First-principles data

compound & symmetry & case & functional & remark & result \\
\hline
adsorbate-free Ru(0001) & - & loss peak (mostly the Si-H stretch of SiH bonded to three Ru) in the infrared difference spectrum (after less before, reacting groups only, field normal to the surface, 20 cm-1 line width) of the step Cl* + SiH3* → SiH3Cl (earlier: SiH3Cl dissociates at its bond to Cl), 1.0 nm² cell & r2SCAN+rVV10 & such values missed their lab check in r2SCAN+rVV10; the product may have lower forms & harmonic frequency ω 2205 cm⁻¹ \\
Cl/Si(100)-(2×1) with Cl-Si-Si-Cl dimers & - & etch step (*Si)2(*SiCl)Si• + Cl2(g) → (*Si)2(*SiCl)SiCl + Cl(g) (the dangling bond taking Cl from Cl2), 1.18 nm² cell & HSE06-D3(BJ)//r2SCAN+rVV10 & this method missed its lab check on barriers; a higher saddle may lie on the way; its electronic state is in doubt; semilocal DFT tends to lower or remove radicals' barriers & E$_a$ (from the adsorbed state) 0.36 eV \\
ZB AlN containing 12.5% lithium and 12.5% tantalum (cation basis) & - & stress-free, one quasi-random Al36Li6Ta6N48 cell & DFT-LDA & the same calculation in HSE06 missed its lab check & calculated electronic band gap (counting any defect levels) 0.73 eV \\
hydroxylated α-cristobalite SiO$_2$(101) (single silanols, 4.9 OH/nm²) & - & reaction O-BH2* + H2O → O-BH(OH)* + H2 (co-reactant's ligand exchange; following O-H* + BH3 → O-BH2* + H2; the grafted B is bonded to one O of the surface), 1.63 nm² cell & transition-state theory on RPBE//r2SCAN+rVV10 & r2SCAN+rVV10 missed its lab check on barriers & log10 of the barrier-crossing rate in s⁻¹ per vacant site from the gas phase at 100 °C and 1 Torr -3.8; log10 of the barrier-crossing rate in s⁻¹ per vacant site from the gas phase at 200 °C and 1 Torr -3.0; log10 of the barrier-crossing rate in s⁻¹ per vacant site from the gas phase at 300 °C and 1 Torr -2.5; log10 of the barrier-crossing rate in s⁻¹ per vacant site from the gas phase at 400 °C and 1 Torr -2.1; log10(k/s⁻¹) from the adsorbed state at 100 °C 3.4; log10(k/s⁻¹) from the adsorbed state at 200 °C 5.2 \\
aqueous acid hydrolysis with H$_3$O⁺ of the Ti–O bond of TiF$_3$–OSi(OH)$_3$ (cluster model of Ti silicate) & - & 3 further explicit waters, etchant at 1 mol/L, hydrolysis & ωB97M-V/C-PCM//B3LYP-D4 & this method missed its lab check; the change with temperature is unreliable; the metal has fewer neighbors than in many solids, so may react far more easily than its film; the metal may hold too few waters; ωB97M-V's barriers on metals are below measured ones; forms with a further bridge, which can be much lower, were left out & common logarithm of the transition-state theory (TST) rate per bond per second in 1 molar etchant at 80 °C 4.8; common logarithm of the transition-state theory (TST) rate per bond per second in 1 molar etchant at 160 °C 4.8 \\
BN & F-43m & Mg on B's site next to a vacancy of N, in its lowest form at each charge & r2SCAN meta-GGA & not checked against measurements & charge-state -1 relaxation volume, Fermi level pinned to the valence band edge 6.2 Å^3; relaxation volume in charge state -1 with the Fermi level at the conduction band minimum 5.7 Å^3; (dE_f/dε_∥)_min over orientations, (001) biaxial strain, tension positive, q = -1, E$_F$ = E$_{VBM}$ -296 meV/%; (dE_f/dε_∥)_max over orientations, (001) biaxial strain, tension positive, q = -1, E$_F$ = E$_{VBM}$ -126 meV/%; lowest slope of formation energy vs. tensile strain among defect orientations, uniaxial stress along [110], charge -1, Fermi level at the valence band maximum -207 meV/%; formation energy change per unit tensile strain under [110] uniaxial stress, highest value over orientations, q = -1, E$_F$ at the valence band maximum -45 meV/% \\
uncovered MgO(100) substrate & - & one impact of a neutral 35 eV Ar atom, incident along the normal, aimed at a point 0.1 Å from the middle of the widest gap between the top atoms, on a line that passes 1.40 Å from O at the top and 1.45 Å from Mg at the top, slab at 0 K, depths below the host's highest atom, negative above it & r2SCAN molecular dynamics & the total energy wasn't well conserved; one trajectory, not a mean & slab kinetic energy at 30.1 fs 12.14 eV; slab kinetic energy at 44.3 fs 12.40 eV; slab kinetic energy at 125 fs 9.62 eV; slab kinetic energy at 152.3 fs 9.41 eV; slab kinetic energy at 186 fs 8.75 eV; slab kinetic energy at 207.9 fs 10.70 eV \\
amorphous In-Ga-Zn oxide (In:Ga:Zn = 1:3:2) & - & O atom (bonded to 2 In and 1 Ga; 2.58 Å from the defect) at an O vacancy holding one H (charge -1; as H on metal; the missing O was bonded to 2 Ga and 1 Zn; nearest metals Ga at 1.6 Å, Zn at 1.7 Å, Ga at 1.9 Å, Ga at 2.9 Å and Zn at 3.4 Å) & r2SCAN meta-GGA & such values missed their lab check; a learned potential made the glass; it may ionize in a larger cell; metals trap two of the electrons, and in HSE06 such forms are almost never as stable as charge +1 & C_Q (e²qQ/h) of ¹⁷O 4.19 MHz; quadrupolar asymmetry parameter η$_Q$ 0.85 \\
monoclinic P21/c ZrO$_2$ co-doped with Ca (6.25%) and Mo (6.25%) on the cation sublattice & - & stress-free, one quasi-random Zr28Ca2Mo2O64 cell & DFT (PBEsol) & not checked against measurements & smallest pseudocubic lattice constant 5.129 Å; intermediate pseudocubic lattice parameter 5.216 Å; long-axis lattice parameter of the pseudocubic cell 5.290 Å \\
o-ZrO$_2$ (Pca2₁, polar) & - & (011) film at -3% biaxial strain, uniform polarization reversal with the polar and spacer layers swapping roles & r2SCAN+rVV10 & - & saddle-point volume per cation site 33.03 Å^3; calculated electronic band gap (at the transition state) 4.50 eV \\
amorphous-phase Ta$_2$O$_5$ & - & one Ne atom, at one cell's bottleneck, in a ring of 5 Ta and 5 O atoms, centred 1.49 Å from the nearest atom of the undisturbed glass, closest contact Ne to O 2.24 Å, at the transition state & r2SCAN+rVV10 & a learned potential made the glass; bonds of the glass change; the barrier is only a lower bound for its path; the top is approximate, as no saddle converged & neon partial charge from Bader analysis -0.04 e; max. atomic displ. (host atoms) 0.91 Å; ΔE$_{strain}$ of the amorphous host 0.88 eV \\
amorphous Ga-Zn mixed oxide with a molar Ga-to-Zn ratio of 1:2 & - & O atom (bonded to 1 Ga and 2 Zn; 3.71 Å from the defect) at interstitial H (charge -1; as a hydroxyl; nearest metals Ga at 2.5 Å, Zn at 2.6 Å, Ga at 2.7 Å, Zn at 2.7 Å and Zn at 2.7 Å) & r2SCAN meta-GGA & such values missed their lab check; a learned potential made the glass; metals trap two of the electrons, and in HSE06 such forms are almost never as stable as charge +1 & C_Q (e²qQ/h) of ¹⁷O -5.52 MHz; quadrupolar asymmetry parameter η$_Q$ 0.77 \\
O vacancy with added H near the interface of amorphous Al$_2$O$_3$ on monolayer MoS$_2$ & - & 1.5 Å into the amorphous Al2O3 from interface 1 & HISS & one site in one model; includes a wider rearrangement of the stack; a lower structure may be missing; not checked against measurements & E$_b$ (>0 bound, free H atom reference) with E$_F$ at the CBM of ML MoS$_2$ 2.33 eV \\
amorphous In-Zn mixed oxide with a molar In-to-Zn ratio of 1:2 & - & Zn atom (bonded to 4 O; 3.83 Å from the defect) at an O vacancy holding two H (charge 0; as two H on metals; the missing O was bonded to 2 In and 2 Zn; nearest metals In at 2.1 Å, Zn at 2.2 Å, Zn at 2.4 Å, In at 2.8 Å and Zn at 3.0 Å) & r2SCAN meta-GGA & not checked against measurements; a learned potential made the glass; includes a lasting rearrangement of the glass; with the core hole its sign may differ & Zn 1s BE shift (initial state only) vs. mean Zn BE of the defect-free film 0.04 eV; initial-state zinc 1s core-electron binding energy minus that of the same atom without the defect 0.03 eV \\
AlN (wurtzite), Zr content 6.25% of cation sites, compensating cation vacancies 2.08% of cation sites & - & (0001) film at +2% biaxial strain, one quasi-random Al44Zr3N48 cell, lowest unconstrained path found for polarization reversal in 48 formula units & HSE06 on r2SCAN+rVV10 geometries & not checked against measurements & polarisation switching barrier 63.6 meV per formula unit \\
β-Si$_3$N$_4$(0001) with surface group densities of 6.0 nm⁻² for NH$_2$ and 6.0 nm⁻² for NH & - & etch step (*N)2GeF2 + HF(g) + H2O(g) → (*N)GeF3···*NH + H2O(g) (HF adding across the Ge-N back bond, with H2O as the proton's relay; once the site has reacted with 1 HF; Ge in place of the reacting Si atom; the site also has a dative bond to *NH2), 1.50 nm² cell & transition-state theory on r2SCAN+rVV10 & this method missed its lab check on barriers; a higher saddle may lie on the way & log10(k/s⁻¹) for barrier crossing from the adsorbed state at 25 °C -2.0; log10(k/s⁻¹) for barrier crossing from the adsorbed state at 250 °C 4.3; log10(k/s⁻¹) for barrier crossing from the adsorbed state at 600 °C 7.6 \\
amorphous indium gallium zinc oxide with an atomic ratio of In:Ga:Zn = 4:1:1 & - & In atom (with a share of the trapped electrons; neighbours O at 2.06, 2.15 and 2.15 Å; nearest metal In at 2.74 Å; 4.9 Å from the defect) at interstitial H (charge -1; as a hydroxyl; nearest metals Zn at 2.5 Å, In at 2.5 Å, In at 2.7 Å, In at 2.8 Å and In at 3.0 Å) & r2SCAN meta-GGA & a learned potential made the glass; metals trap two of the electrons, and in HSE06 such forms are almost never as stable as charge +1; includes a lasting rearrangement of the glass & change in s-orbital occupation in the atomic sphere relative to the same atom in the defect-free structure 0.13 \\
zinc blende gallium arsenide & F$\bar{4}$3m & tin–zinc defect pair (Sn$_{\mathrm{Ga}}$–Zn$_{\mathrm{Ga}}$), charge 0, atom: Sn with 4 As at 2.58 to 2.61 Å, part of the defect & r2SCAN meta-GGA & - & ground-state partial charge on tin from Bader analysis 0.81 e \\
gaseous Ni(NMe2)2 & - & name: bis(dimethylamido)nickel & G0W0@ωB97X-D3(BJ)//ωB97X-D3(BJ) & not checked against measurements; a ground state's spin is unsure & vertical ionization energy from occupied level 25 (counted from the HOMO, degenerate levels as one) 15.8 eV; vertical ionization energy from occupied level 26 (counted from the HOMO, degenerate levels as one) 15.9 eV; vertical ionization energy from occupied level 27 (counted from the HOMO, degenerate levels as one) 19.7 eV; vertical ionization energy from occupied level 28 (counted from the HOMO, degenerate levels as one) 19.9 eV; vertical ionization energy from occupied level 29 (counted from the HOMO, degenerate levels as one) 22.6 eV; vertical ionization energy from occupied level 30 (counted from the HOMO, degenerate levels as one) 27.0 eV \\
amorphous In-Ga oxide (In:Ga = 1:5) & - & O atom (neighbours Ga at 1.87 Å (which has 4 O), Ga at 1.89 Å (4 O), In at 2.17 Å (4 O); 6.4 Å from the defect) at an O vacancy holding one H (charge 0; as H on metal; the missing O was bonded to 1 In and 2 Ga; nearest metals Ga at 1.9 Å, In at 2.2 Å, Ga at 2.3 Å, Ga at 3.1 Å and Ga at 3.5 Å) & r2SCAN meta-GGA & a learned potential made the glass; this form is never the stable one in HSE06 & site-projected s spin magnetisation (PAW sphere) 0.007 electrons; p spin population ρ$_p$ inside the atom's PAW sphere 0.048 electrons \\
ZnF2(110) & - & ligand transfer F* + SnCl4 → Cl* + SnFCl3, which hands Cl to a top Zn atom (originally bonded to 5 F), 1.65 nm² cell & rev-vdW-DF2//r2SCAN+rVV10 & r2SCAN+rVV10 missed its lab check on barriers; a higher saddle may lie on the way & E$_a$ from the adsorbed state 0.15 eV; apparent activation barrier relative to the separated reactants -0.82 eV; backward barrier from the adsorbed product state 0.42 eV \\
loss of one I atom from adsorbed SiBr$_3$I to the surface, forming SiBr$_3$* and I*, on Si-terminated Mo$_5$Si$_3$(110) & - & - & rev-vdW-DF2 & not checked against measurements & surface reaction energy ΔE, each adsorbate in its own cell -1.96 eV \\
a 5-atom W cluster on bare RuAl(110) & - & unreacted with the surface & DFT (PBEsol) & the same calculation in r2SCAN+rVV10 missed its lab check & heaped or upright minus flat-lying energy difference -0.52 eV \\
bcc iron & Im$\bar{3}$m & niobium substitutional (Nb$_{\mathrm{Fe}}$) & DFT (PBEsol) & - & site-projected magnetic moment at the solute, μ$_{solute}$ -0.4 μB; defect-induced magnetic moment change ΔM -3.2 μB \\